Calculated properties

Task: estimate the PBEsol result for C15 ScAl2.
Answer: electrical resistivity at 300 K 19 micro-ohm cm

Task: estimate the r²SCAN result for WMoGe (R3m, No. 160).
Answer: electrical resistivity at 300 K 64 micro-ohm cm